When bis(ethylcyclopentadienyl)ruthenium adsorbed on clean Ru(10-10) (0.92 nm² supercell) is calculated with rev-vdW-DF2//r²SCAN+rVV10 (remark: this method missed its lab check on desorption; crowded by its periodic images; its electronic state is in doubt; r2SCAN+rVV10's magnetism here may be an artefact; the adsorbed molecule has a nearly broken bond), the adsorption energy of the intact molecule, negative when bound is -3.55 eV. When the reaction [C3H7O]* + Hf(NMe2)4 → NMe2* + [C3H7O]Hf(NMe2)3 (Hf(NMe2)4 = tetrakis(dimethylamido)hafnium) at a full inhibitor layer of isopropanol (bound by iPrOH + OH* → C3H7O* + H2O; 5.0 per nm²), less one molecule per cell, on OH-terminated amorphous HfO2 (6.7 OH nm⁻²) (1.19 nm² supercell) is calculated with rev-vdW-DF2//r²SCAN+rVV10 (remark: not checked against measurements; one patch of a glass that a learned potential made), the reaction energy from the separated reactants to the adsorbed products is -0.09 eV and the ΔEr for non-interacting reactants going to non-interacting products is 0.49 eV. When the reaction Al(iBu)3 → Al(iBu)2* + iBu* (Al(iBu)3 = triisobutylaluminium) at a full inhibitor layer of butanethiol (bound by BuSH → C4H9S* + ½ H2; 6.1 per nm²) on clean W(110) (10 Pa gas pressure, 1.48 nm² cell) is calculated with transition-state theory on r²SCAN+rVV10 (remark: not checked against measurements; from a constrained structure, not a true saddle; with estimated vibrations), the log10(ν / s⁻¹) of the reaction out of the adsorbed state at 250 °C is 11.8 and the log k (base 10, k in s⁻¹) for the surface reaction from the adsorbed state at 250 °C is -95.5. We ran optB88-vdW//r²SCAN+rVV10 on TiBr4 adsorbed on a full inhibitor layer of aniline (bound by aniline → C6H6N* + ½ H2; 5.4 per nm²) on bare Cu(111) (1.48 nm² cell) (remark: not checked against measurements) and found that its adsorption energy of the intact molecule, negative when bound is -0.55 eV. We ran transition-state theory on r²SCAN+rVV10 on the reaction CoCp(CO)2 → Co(C5H5)(CO)* + CO (CoCp(CO)2 = dicarbonyl(cyclopentadienyl)cobalt) at a full inhibitor layer of bis(dimethylamino)dimethylsilane (bound by SiMe2(NMe2)2 + H* → SiC4H12N* + C2H7N; 2.1 per nm²) on amorphous SiO2 with 4.1 OH per nm² (1.45 nm² cell, gas at 10 Pa) (remark: not checked against measurements; its electronic state is in doubt; one patch of a glass that a learned potential made; the slab has a lower form; with estimated vibrations) and found that its lg(r_net / s⁻¹) per site, competing pathways excluded, T = 150 °C is -19.2, its lg(r_net / s⁻¹) per site, competing pathways excluded, T = 250 °C is -15.6 and its lg(r_net / s⁻¹) per site, competing pathways excluded, T = 350 °C is -13.1. We ran transition-state theory on rev-vdW-DF2//r²SCAN+rVV10 on H2 adsorbed on a full inhibitor layer of benzenethiol (bound by PhSH → C6H5S* + ½ H2; 2.8 per nm²) on clean TiN(100) (10 Pa gas pressure, 1.78 nm² cell) (remark: r2SCAN+rVV10 missed its lab check on layers' densities and losses) and found that its log₁₀ of the equilibrium fractional surface coverage of the undissociated molecule at 250 °C, reactions excluded is -9.4.